Computed values

formula, symmetry, system, functional, binding energy (BE) of one additional B atom [eV], relaxation volume of one B interstitial [Å³], B-induced change in net cell magnetic moment (one atom added) [μ_B]
Sc4C3, I-43d, interstitial B, r2SCAN meta-GGA, -1.72, 15.4, 1